Simulation summary

Q: What does RPBE//r2SCAN+rVV10 give for the reaction SiH2Cl2(g) → SiH2Cl* + Cl* (dissociative adsorption; the two halves go to the two atoms of one dimer) at whichever two nearby dimer atoms give the lowest path (bare Si and bare Si) on bare Si(001)-(2×1) surface, biaxial strain −1.5% (periodic surface cell, 2.29 nm²) (remark: r2SCAN+rVV10 missed its lab check on barriers)?
A: The activation barrier (from the adsorbed state) is 0.13 eV, the transition-state energy (relative to the separated reactants) is 0.24 eV, the reverse barrier is 1.72 eV and the overall barrier (largest rise from any state to a later one) is 0.24 eV.